Relaxed structures from a DFT study of Au on Si's site near the interface of pseudomorphic Si0.75Ge0.25 on Si(001)

They can include metastable forms and reference structures, such as a clean host or a free molecule. Learned potentials proposed many of the starting structures, and made any amorphous part.

A periodic cell (AuGe30Si209, charge -1), relaxed in r2SCAN:
240
Lattice="12.174 0 0 0 12.174 0 0 0 32.9198" pbc="T T T"
Si 7.913 0.6 0.693
Si 11.56 1.855 0.7
Si 3.037 3.033 0.718
Si 6.679 4.288 0.695
Ge 10.341 5.478 0.718
Si 1.828 6.686 0.713
Si 5.468 7.926 0.71
Ge 9.119 9.136 0.717
Ge 0.626 10.31 0.696
Si 4.267 11.565 0.72
Ge 0.012 0.027 2.092
Si 3.66 1.216 2.085
Ge 7.309 2.446 2.087
Si 10.966 3.637 2.109
Si 2.407 4.853 2.066
Si 6.105 6.111 2.06
Si 9.75 7.312 2.123
Si 1.229 8.482 2.112
Si 4.857 9.74 2.091
Si 8.473 10.98 2.091
Ge 4.248 5.501 3.442
Si 7.91 6.715 3.441
Si 1.863 0.612 3.47
Si 5.469 1.8 3.465
Si 9.161 3.034 3.48
Si 0.601 4.28 3.461
Si 11.58 7.899 3.479
Si 3.039 9.139 3.469
Si 6.671 10.356 3.464
Ge 10.306 11.571 3.5
Si 6.088 0.006 4.842
Si 3.613 7.324 4.845
Si 7.297 8.522 4.795
Si 10.973 9.714 4.833
Si 2.465 10.977 4.828
Si 9.721 1.248 4.894
Ge 1.21 2.439 4.866
Ge 4.87 3.631 4.878
Ge 8.533 4.884 4.855
Si 0.006 6.083 4.858
Si 7.888 0.645 6.223
Si 1.823 6.69 6.227
Ge 5.481 7.892 6.208
Ge 9.136 9.087 6.207
Ge 0.62 10.371 6.226
Si 4.261 11.619 6.202
Si 11.538 1.829 6.267
Si 3.028 3.057 6.28
Si 6.708 4.26 6.261
Si 10.383 5.471 6.251
Si -0.001 0.033 7.643
Si 3.651 1.233 7.613
Si 7.305 2.446 7.617
Si 10.965 3.655 7.631
Si 2.432 4.885 7.623
Si 6.084 6.06 7.624
Si 9.726 7.255 7.62
Si 1.211 8.505 7.588
Ge 4.882 9.792 7.603
Ge 8.54 10.984 7.617
Si 1.833 0.636 8.988
Si 5.469 1.868 8.967
Si 9.135 3.034 8.985
Si 0.617 4.274 8.998
Si 4.266 5.456 8.986
Si 7.908 6.654 8.975
Ge 11.557 7.921 9.006
Ge 3.008 9.151 9.004
Si 6.711 10.365 9.002
Si 10.376 11.584 9.026
Si 8.504 4.842 10.343
Ge 6.105 0.045 10.361
Si 9.734 1.225 10.368
Si 1.255 2.462 10.354
Si 4.872 3.657 10.375
Si 0.03 6.081 10.385
Ge 3.663 7.275 10.409
Ge 7.318 8.511 10.373
Si 10.953 9.77 10.411
Si 2.378 10.995 10.375
Ge 11.594 1.815 11.745
Si 3.049 3.065 11.749
Si 6.709 4.252 11.734
Ge 10.326 5.513 11.736
Si 7.933 0.65 11.767
Si 1.813 6.68 11.792
Si 5.505 7.88 11.791
Si 9.136 9.168 11.778
Si 0.607 10.353 11.769
Ge 4.223 11.591 11.76
Si 3.611 1.257 13.141
Si 7.325 2.463 13.137
Si 2.455 4.869 13.146
Si 6.134 6.056 13.126
Si 9.709 7.344 13.14
Si 1.24 8.532 13.121
Si 8.495 10.994 13.118
Ge 10.97 3.676 13.19
Ge 4.877 9.721 13.176
Si 0.007 12.152 13.156
Si 1.831 0.584 14.51
Ge 5.476 1.822 14.533
Si 9.1 3.095 14.548
Si 0.661 4.289 14.544
Si 4.316 5.451 14.474
Si 7.919 6.71 14.526
Ge 11.557 7.962 14.513
Si 3.023 9.11 14.544
Si 6.726 10.361 14.549
Si 10.306 11.597 14.461
Si 3.733 7.264 15.824
Si 10.883 9.827 15.846
Ge 9.71 1.233 15.91
Ge 1.231 2.426 15.922
Si 4.886 3.68 15.922
Si 8.546 4.918 15.926
Si 7.323 8.53 15.905
Si 2.38 10.932 15.895
Si 6.057 12.134 15.937
Ge 0.083 6.134 15.967
Si 0.507 10.333 17.189
Si 7.866 0.593 17.302
Si 11.551 1.837 17.32
Si 3.085 3.051 17.305
Si 6.716 4.281 17.279
Si 10.367 5.522 17.315
Si 2.014 6.766 17.267
Si 5.496 7.907 17.252
Si 9.137 9.147 17.271
Si 4.21 11.511 17.279
Si 3.651 1.188 18.637
Si 7.297 2.441 18.645
Si 2.47 4.904 18.634
Si 6.103 6.098 18.646
Au 1.192 8.547 18.62
Si 12.15 12.137 18.614
Si 10.956 3.68 18.657
Si 9.789 7.365 18.678
Si 4.813 9.678 18.654
Si 8.496 10.947 18.653
Si 1.809 0.567 19.983
Si 5.473 1.808 20.004
Si 9.127 3.051 20.008
Si 0.623 4.304 19.996
Si 4.288 5.465 20.022
Si 7.934 6.715 20.003
Si 6.662 10.321 20.001
Si 10.331 11.561 20.009
Si 11.567 8.03 20.101
Si 3.044 8.973 20.065
Si 1.214 2.43 21.334
Si 2.414 10.886 21.334
Si 9.727 1.217 21.363
Si 4.878 3.633 21.371
Si 8.526 4.881 21.367
Si 12.168 6.132 21.368
Si 3.707 7.25 21.447
Si 7.295 8.517 21.383
Si 10.882 9.772 21.446
Si 6.073 12.152 21.363
Si 7.9 0.597 22.727
Si 11.564 1.828 22.715
Si 3.034 3.031 22.717
Si 6.703 4.255 22.732
Si 10.355 5.478 22.732
Si 1.825 6.682 22.746
Si 0.594 10.347 22.737
Si 4.235 11.54 22.711
Si 5.512 7.888 22.782
Si 9.08 9.146 22.785
Si 12.171 0.005 24.09
Si 3.641 1.203 24.078
Si 7.302 2.425 24.09
Si 10.951 3.645 24.091
Si 2.428 4.852 24.095
Si 6.109 6.063 24.124
Si 9.732 7.298 24.099
Si 1.212 8.518 24.094
Si 4.863 9.735 24.096
Si 8.486 10.969 24.128
Si 5.467 1.818 25.443
Si 1.82 0.61 25.453
Si 9.129 3.03 25.454
Si 0.603 4.252 25.456
Si 4.257 5.467 25.454
Si 7.927 6.678 25.478
Si 11.56 7.909 25.455
Si 3.036 9.129 25.454
Si 6.668 10.355 25.478
Si 10.342 11.567 25.455
Si 6.066 0.006 26.828
Si 9.735 1.212 26.823
Si 1.214 2.432 26.82
Si 4.865 3.642 26.812
Si 8.527 4.85 26.828
Si 12.17 6.082 26.815
Si 3.648 7.299 26.808
Si 7.3 8.517 26.816
Si 10.952 9.738 26.813
Si 2.428 10.957 26.812
Si 7.902 0.606 28.178
Si 11.563 1.825 28.182
Si 3.042 3.042 28.178
Si 6.689 4.249 28.176
Si 10.35 5.466 28.182
Si 1.824 6.695 28.172
Si 5.473 7.905 28.17
Si 9.126 9.131 28.175
Si 0.605 10.347 28.172
Si 4.244 11.569 28.185
Si 3.643 1.221 29.547
Si 7.296 2.428 29.543
Si 2.435 4.872 29.534
Si 6.076 6.079 29.532
Si 9.732 7.298 29.53
Si 1.218 8.522 29.532
Si 4.867 9.733 29.527
Si 8.516 10.957 29.538
Si 0.001 12.172 29.536
Si 10.959 3.649 29.55
Si 1.821 0.609 30.905
Si 5.47 1.825 30.91
Si 9.122 3.039 30.9
Si 0.617 4.263 30.901
Si 4.254 5.479 30.904
Si 7.9 6.695 30.887
Si 11.561 7.907 30.882
Si 3.049 9.124 30.894
Si 6.686 10.347 30.893
Si 10.347 11.572 30.892
Si 8.493 4.867 32.244
Si 7.273 8.514 32.246
Si 10.951 9.735 32.226
Si 2.47 10.959 32.246
Si 9.74 1.218 32.266
Si 1.218 2.438 32.265
Si 4.855 3.654 32.27
Si 0.017 6.098 32.251
Si 3.648 7.304 32.271
Si 6.084 12.169 32.265

A periodic cell (AuGe30Si209, net moment 1 μB), relaxed in r2SCAN:
240
Lattice="12.174 0 0 0 12.174 0 0 0 32.9198" pbc="T T T"
Si 7.913 0.599 0.692
Si 11.561 1.854 0.698
Si 3.037 3.033 0.716
Si 6.679 4.287 0.694
Ge 10.341 5.476 0.718
Si 1.827 6.685 0.712
Si 5.468 7.926 0.71
Ge 9.118 9.135 0.716
Ge 0.626 10.31 0.695
Si 4.268 11.565 0.719
Ge 0.012 0.027 2.092
Si 3.659 1.217 2.085
Ge 7.309 2.445 2.087
Si 10.966 3.636 2.109
Si 2.407 4.853 2.066
Si 6.106 6.111 2.06
Si 9.749 7.312 2.123
Si 1.23 8.483 2.112
Si 4.857 9.74 2.092
Si 8.472 10.98 2.091
Ge 4.248 5.502 3.443
Si 7.911 6.717 3.443
Si 1.863 0.614 3.471
Si 5.469 1.802 3.466
Si 9.161 3.035 3.481
Si 0.601 4.281 3.463
Si 11.579 7.901 3.48
Si 3.039 9.14 3.47
Si 6.67 10.358 3.466
Ge 10.306 11.573 3.501
Si 6.089 0.009 4.846
Si 3.614 7.326 4.846
Si 7.298 8.525 4.798
Si 10.974 9.717 4.835
Si 2.466 10.98 4.83
Si 9.72 1.25 4.897
Ge 1.209 2.441 4.87
Ge 4.87 3.633 4.88
Ge 8.533 4.885 4.858
Si 0.005 6.085 4.86
Si 7.888 0.65 6.229
Si 1.823 6.693 6.228
Ge 5.481 7.894 6.21
Ge 9.137 9.093 6.212
Ge 0.62 10.377 6.228
Si 4.261 11.623 6.207
Si 11.536 1.835 6.272
Si 3.028 3.059 6.284
Si 6.707 4.262 6.267
Si 10.382 5.476 6.255
Si 0.001 0.039 7.647
Si 3.652 1.237 7.62
Si 7.304 2.451 7.626
Si 10.962 3.662 7.639
Si 2.431 4.889 7.625
Si 6.084 6.064 7.63
Si 9.725 7.261 7.625
Si 1.211 8.51 7.588
Ge 4.885 9.795 7.606
Ge 8.542 10.991 7.625
Si 1.833 0.643 8.995
Si 5.47 1.87 8.979
Si 9.131 3.044 8.998
Si 0.616 4.281 9.002
Si 4.263 5.46 8.99
Si 7.907 6.662 8.982
Ge 11.558 7.928 9.008
Ge 3.008 9.157 9.005
Si 6.713 10.367 9.008
Si 10.381 11.594 9.034
Ge 6.107 0.044 10.372
Si 9.738 1.237 10.379
Si 1.255 2.471 10.363
Si 4.867 3.663 10.383
Si 8.498 4.856 10.358
Si 0.032 6.09 10.388
Ge 3.662 7.283 10.411
Ge 7.318 8.516 10.385
Si 10.955 9.775 10.415
Si 2.377 11 10.378
Si 6.697 4.267 11.746
Ge 10.331 5.525 11.742
Si 7.939 0.651 11.774
Ge 11.6 1.83 11.761
Si 3.046 3.074 11.762
Si 1.813 6.691 11.796
Si 5.498 7.888 11.799
Si 9.142 9.173 11.785
Si 0.607 10.359 11.774
Ge 4.219 11.592 11.767
Si 3.61 1.26 13.148
Si 7.325 2.47 13.127
Si 6.117 6.073 13.147
Si 1.241 8.541 13.131
Si 8.504 10.995 13.13
Ge 10.974 3.699 13.208
Si 2.455 4.888 13.158
Si 9.718 7.353 13.151
Ge 4.867 9.724 13.191
Si 0.006 12.156 13.164
Si 1.827 0.59 14.517
Ge 5.481 1.832 14.524
Si 9.095 3.098 14.54
Si 4.295 5.472 14.511
Si 7.922 6.715 14.524
Ge 11.567 7.978 14.534
Si 6.724 10.368 14.545
Si 10.317 11.596 14.482
Si 0.673 4.313 14.568
Si 3.009 9.117 14.57
Ge 9.706 1.243 15.905
Ge 1.229 2.436 15.925
Si 4.886 3.682 15.921
Si 8.531 4.913 15.915
Si 3.704 7.289 15.886
Si 7.327 8.535 15.891
Si 10.901 9.83 15.884
Si 2.389 10.95 15.917
Si 6.069 12.15 15.926
Ge 0.066 6.16 16.014
Si 0.508 10.431 17.246
Si 7.87 0.602 17.298
Si 11.535 1.879 17.308
Si 3.099 3.016 17.296
Si 6.714 4.276 17.278
Si 10.338 5.512 17.314
Si 5.518 7.904 17.252
Si 9.127 9.154 17.27
Si 4.234 11.526 17.27
Si 2.016 6.678 17.369
Si 12.133 0.049 18.632
Si 3.666 1.18 18.643
Si 7.297 2.441 18.644
Si 6.091 6.085 18.642
Au 1.19 8.571 18.589
Si 4.884 9.705 18.623
Si 8.508 10.959 18.646
Si 10.939 3.69 18.663
Si 2.481 4.816 18.675
Si 9.719 7.341 18.652
Si 1.816 0.584 19.982
Si 5.482 1.805 20.007
Si 9.12 3.043 20.012
Si 0.611 4.266 20.008
Si 4.296 5.439 20.028
Si 7.903 6.697 20.011
Si 11.517 7.948 20.03
Si 3.11 8.997 19.98
Si 6.695 10.331 20.007
Si 10.332 11.571 20.006
Si 2.4 10.876 21.291
Si 9.722 1.214 21.37
Si 1.213 2.417 21.355
Si 4.886 3.619 21.383
Si 8.521 4.871 21.37
Si 12.171 6.108 21.352
Si 3.687 7.251 21.4
Si 7.295 8.512 21.377
Si 10.915 9.749 21.384
Si 6.079 12.15 21.363
Si 7.901 0.592 22.733
Si 11.56 1.814 22.722
Si 3.036 3.027 22.722
Si 6.705 4.245 22.74
Si 10.353 5.47 22.725
Si 1.822 6.684 22.726
Si 0.598 10.326 22.712
Si 4.233 11.52 22.686
Si 5.496 7.89 22.758
Si 9.106 9.129 22.751
Si 3.634 1.184 24.064
Si 7.303 2.417 24.096
Si 10.954 3.639 24.087
Si 2.428 4.855 24.085
Si 6.097 6.064 24.108
Si 9.738 7.293 24.089
Si 1.212 8.51 24.085
Si 4.857 9.726 24.084
Si 8.503 10.951 24.106
Si 12.171 12.158 24.077
Si 1.818 0.596 25.444
Si 5.463 1.802 25.434
Si 0.604 4.25 25.449
Si 4.254 5.465 25.448
Si 11.562 7.903 25.45
Si 3.034 9.122 25.448
Si 10.346 11.554 25.448
Si 9.13 3.026 25.453
Si 7.922 6.679 25.461
Si 6.677 10.341 25.457
Si 9.74 1.205 26.815
Si 1.214 2.425 26.809
Si 4.859 3.632 26.8
Si 8.522 4.851 26.817
Si 12.17 6.077 26.811
Si 3.646 7.295 26.806
Si 7.3 8.511 26.809
Si 10.953 9.73 26.811
Si 2.429 10.949 26.809
Si 6.073 12.166 26.815
Si 7.905 0.6 28.169
Si 11.566 1.82 28.176
Si 3.04 3.035 28.171
Si 6.686 4.243 28.166
Si 10.346 5.465 28.175
Si 1.823 6.69 28.17
Si 5.473 7.901 28.165
Si 9.125 9.126 28.171
Si 0.606 10.342 28.171
Si 4.249 11.56 28.177
Si 3.647 1.215 29.539
Si 7.296 2.424 29.535
Si 10.957 3.645 29.543
Si 2.434 4.866 29.53
Si 6.074 6.073 29.526
Si 9.73 7.295 29.527
Si 1.218 8.518 29.532
Si 4.868 9.728 29.525
Si 8.517 10.953 29.534
Si 0.003 12.168 29.533
Si 1.824 0.606 30.9
Si 5.471 1.823 30.905
Si 9.122 3.035 30.895
Si 0.615 4.26 30.896
Si 4.253 5.475 30.9
Si 7.898 6.69 30.883
Si 11.559 7.905 30.881
Si 3.05 9.121 30.892
Si 6.687 10.345 30.89
Si 10.347 11.569 30.889
Si 8.493 4.864 32.241
Si 0.017 6.095 32.249
Si 7.273 8.511 32.244
Si 10.951 9.733 32.225
Si 2.471 10.957 32.245
Si 9.74 1.216 32.263
Si 1.218 2.435 32.261
Si 4.856 3.651 32.267
Si 3.648 7.301 32.269
Si 6.085 12.168 32.262

A periodic cell (AuGe30Si209, charge +1), relaxed in r2SCAN:
240
Lattice="12.174 0 0 0 12.174 0 0 0 32.9198" pbc="T T T"
Si 7.913 0.599 0.69
Si 11.562 1.855 0.695
Si 3.038 3.033 0.713
Si 6.68 4.288 0.692
Ge 10.342 5.476 0.716
Si 1.829 6.685 0.71
Si 5.47 7.927 0.707
Ge 9.12 9.135 0.714
Ge 0.627 10.31 0.693
Si 4.269 11.565 0.716
Ge 0.011 0.026 2.089
Si 3.659 1.216 2.082
Ge 7.309 2.444 2.085
Si 10.966 3.634 2.107
Si 2.407 4.852 2.064
Si 6.106 6.11 2.058
Si 9.749 7.31 2.121
Si 1.229 8.481 2.11
Si 4.857 9.739 2.089
Si 8.471 10.978 2.09
Ge 4.249 5.497 3.441
Si 7.911 6.712 3.442
Si 1.863 0.61 3.468
Si 5.469 1.798 3.464
Si 9.161 3.031 3.479
Si 0.601 4.277 3.461
Si 11.579 7.896 3.478
Si 3.04 9.136 3.468
Si 6.67 10.353 3.465
Ge 10.305 11.568 3.498
Si 6.087 0.004 4.843
Si 3.611 7.319 4.844
Si 7.294 8.518 4.798
Si 10.971 9.711 4.832
Si 2.465 10.974 4.827
Si 9.719 1.244 4.895
Ge 1.208 2.435 4.867
Ge 4.869 3.627 4.878
Ge 8.53 4.879 4.856
Si 0.002 6.079 4.858
Si 7.886 0.641 6.228
Si 1.821 6.684 6.227
Ge 5.478 7.882 6.211
Ge 9.135 9.084 6.209
Ge 0.618 10.368 6.225
Si 4.26 11.614 6.204
Si 11.535 1.826 6.269
Si 3.028 3.05 6.282
Si 6.706 4.253 6.266
Si 10.38 5.467 6.254
Si 12.172 0.029 7.642
Si 3.651 1.226 7.619
Si 7.301 2.44 7.626
Si 10.96 3.651 7.637
Si 2.427 4.877 7.624
Si 6.078 6.05 7.632
Si 9.72 7.251 7.622
Si 1.207 8.5 7.585
Ge 4.881 9.785 7.603
Ge 8.538 10.981 7.622
Si 1.83 0.629 8.991
Si 5.468 1.856 8.98
Si 9.131 3.031 8.997
Si 0.613 4.267 9.002
Si 4.256 5.441 8.994
Si 7.903 6.65 8.981
Ge 11.554 7.916 9.004
Ge 3.005 9.144 9.001
Si 6.709 10.354 9.006
Si 10.379 11.58 9.03
Ge 6.104 0.028 10.373
Si 9.735 1.22 10.378
Si 1.251 2.454 10.363
Si 4.858 3.64 10.391
Si 8.494 4.842 10.354
Si 0.029 6.077 10.384
Ge 3.657 7.269 10.407
Ge 7.312 8.504 10.384
Si 10.951 9.762 10.411
Si 2.372 10.986 10.374
Si 6.693 4.252 11.742
Ge 10.328 5.511 11.738
Si 7.94 0.633 11.776
Ge 11.597 1.81 11.76
Si 3.035 3.043 11.774
Si 1.81 6.675 11.793
Si 5.492 7.874 11.797
Si 9.139 9.159 11.782
Si 0.603 10.342 11.77
Ge 4.211 11.576 11.764
Si 7.32 2.454 13.121
Si 6.115 6.059 13.14
Si 9.713 7.338 13.146
Si 1.236 8.524 13.127
Si 8.502 10.974 13.135
Si 3.596 1.222 13.17
Ge 10.967 3.68 13.2
Si 2.452 4.869 13.154
Ge 4.857 9.71 13.186
Si 0 12.132 13.168
Si 1.802 0.546 14.55
Ge 5.477 1.817 14.52
Si 9.089 3.085 14.533
Si 4.295 5.452 14.503
Si 7.917 6.702 14.517
Ge 11.565 7.958 14.528
Si 6.713 10.357 14.54
Si 10.316 11.582 14.491
Si 0.669 4.286 14.554
Si 3.002 9.093 14.57
Ge 9.698 1.232 15.904
Ge 1.227 2.418 15.926
Si 4.888 3.667 15.914
Si 8.525 4.9 15.906
Si 3.707 7.269 15.877
Si 7.309 8.523 15.877
Si 10.889 9.798 15.893
Si 6.066 12.141 15.92
Ge 0.059 6.131 15.996
Si 2.383 10.888 15.968
Si 5.51 7.895 17.25
Si 7.861 0.6 17.296
Si 11.526 1.877 17.301
Si 3.104 2.998 17.287
Si 6.711 4.269 17.272
Si 10.334 5.498 17.301
Si 2.011 6.633 17.344
Si 9.096 9.153 17.261
Si 0.455 10.42 17.308
Si 4.238 11.521 17.278
Si 3.669 1.175 18.646
Si 7.295 2.441 18.642
Si 6.093 6.081 18.633
Si 9.696 7.334 18.623
Au 1.222 8.528 18.592
Si 4.906 9.707 18.619
Si 8.504 10.963 18.644
Si 12.123 0.066 18.659
Si 10.936 3.686 18.663
Si 2.493 4.792 18.667
Si 1.821 0.6 19.989
Si 5.483 1.812 20.007
Si 9.115 3.051 20.009
Si 0.614 4.272 19.994
Si 4.299 5.446 20.021
Si 7.896 6.702 20.012
Si 11.475 8.001 19.983
Si 3.133 9.041 19.99
Si 6.7 10.341 20.014
Si 10.311 11.596 20.014
Si 0.031 6.147 21.302
Si 2.409 10.901 21.303
Si 9.715 1.236 21.379
Si 1.217 2.434 21.358
Si 4.891 3.629 21.381
Si 8.524 4.882 21.363
Si 3.693 7.263 21.387
Si 7.301 8.521 21.375
Si 10.918 9.78 21.381
Si 6.08 12.162 21.366
Si 7.899 0.606 22.738
Si 11.563 1.829 22.72
Si 3.042 3.042 22.721
Si 6.709 4.258 22.739
Si 10.365 5.508 22.692
Si 1.829 6.707 22.716
Si 9.108 9.138 22.749
Si 0.605 10.341 22.713
Si 4.241 11.539 22.697
Si 5.499 7.905 22.754
Si 0 0 24.077
Si 3.638 1.202 24.068
Si 7.305 2.433 24.097
Si 10.968 3.67 24.067
Si 2.432 4.872 24.078
Si 6.099 6.077 24.103
Si 9.748 7.307 24.083
Si 1.216 8.524 24.084
Si 4.86 9.737 24.085
Si 8.509 10.964 24.104
Si 1.821 0.609 25.444
Si 5.468 1.817 25.437
Si 9.14 3.051 25.438
Si 0.61 4.267 25.444
Si 4.256 5.479 25.444
Si 11.568 7.915 25.45
Si 3.038 9.133 25.448
Si 10.351 11.566 25.447
Si 7.926 6.691 25.454
Si 6.683 10.35 25.455
Si 6.077 0.002 26.812
Si 9.747 1.224 26.805
Si 1.216 2.438 26.804
Si 4.861 3.646 26.799
Si 8.526 4.864 26.812
Si 0 6.088 26.811
Si 3.65 7.305 26.805
Si 7.305 8.521 26.806
Si 10.957 9.741 26.81
Si 2.432 10.96 26.808
Si 7.912 0.613 28.162
Si 11.569 1.831 28.172
Si 3.042 3.045 28.168
Si 6.689 4.253 28.162
Si 10.349 5.475 28.173
Si 1.827 6.699 28.169
Si 5.478 7.909 28.162
Si 9.13 9.134 28.169
Si 0.61 10.35 28.17
Si 4.254 11.568 28.174
Si 0.004 0.003 29.529
Si 3.649 1.222 29.535
Si 7.298 2.432 29.53
Si 10.958 3.653 29.54
Si 2.436 4.873 29.529
Si 6.077 6.081 29.523
Si 9.733 7.302 29.526
Si 1.22 8.525 29.53
Si 4.872 9.735 29.522
Si 8.521 10.963 29.528
Si 1.826 0.611 30.897
Si 5.474 1.828 30.901
Si 9.123 3.04 30.892
Si 0.616 4.265 30.895
Si 4.256 5.479 30.898
Si 7.901 6.695 30.881
Si 11.562 7.909 30.879
Si 3.053 9.126 30.89
Si 6.691 10.352 30.886
Si 10.351 11.575 30.886
Si 8.494 4.867 32.239
Si 0.017 6.098 32.248
Si 7.275 8.516 32.24
Si 10.952 9.737 32.222
Si 2.472 10.961 32.242
Si 9.74 1.219 32.261
Si 1.219 2.438 32.258
Si 4.857 3.654 32.265
Si 3.649 7.304 32.267
Si 6.085 12.171 32.259
